DFT results

HSE06 + Boltzmann transport with a constant mean free path predicts that Re3B (Cmcm) (geometry optimized at the r²SCAN level, axis convention a < c < b) (remark: the same calculation in r2SCAN missed its lab check; so anisotropic that a polycrystal's value can lie far from the mean) has an ordinary weak-field Hall coefficient at 295 K (negative if electron-like) (field along a) of -2.43 ×10⁻¹⁰ m³/C, an ordinary weak-field Hall coefficient at 295 K (negative if electron-like) (field along b) of 0.124 ×10⁻¹⁰ m³/C, an ordinary weak-field Hall coefficient at 295 K (negative if electron-like) (field along c) of -1.54 ×10⁻¹⁰ m³/C and an ordinary weak-field Hall coefficient at 295 K (negative if electron-like) (averaged over directions) of -1.28 ×10⁻¹⁰ m³/C.